First-principles data

We ran r²SCAN+rVV10 on rev-vdW-DF2 geometries on an ordered monolayer of the alkyne C20H38 (R-C≡CH → RCC* + ½ H2, R = octadecyl) on bare (110)-oriented RuAl surface (3.19 molecules/nm², 2 per cell) (remark: not checked against measurements; r2SCAN+rVV10's magnetism here may be an artefact) and found that its energy of reaction per attached molecule starting from the unfunctionalised substrate and the gas (negative if downhill) is -3.80 eV and its substrate work function before coating is 4.82 eV.